DFT results

## thermal ALD of Ir on Ir(111) from Ir(C2H4)2Cp, then O2, then H2, doses: 10 Pa for 2 s then 100 Pa for 10 s then 100 Pa for 10 s, with 5 s purges
a mean-field microkinetic model on r²SCAN+rVV10//rev-vdW-DF2 (worse than guessing on published processes) results
remark: this model missed its lab check; the model has no sink for the precursor's carbon, so any that stays limits growth
minimum ALD-window substrate temperature (50–400 °C scanned): 150 °C

## atomic N adsorbed on fluorinated monoclinic HfO2(-111), with 18.3 F per nm², coverage 0.76 per nm²
RPBE-D3//r²SCAN+rVV10 results
remark: not checked against measurements; the surface is metastable, as it has a lower form; a bond of the surface opens
E_ad (negative values indicate attraction to the surface): -1.19 eV
ΔE_ads relative to ½ N2(g): 3.87 eV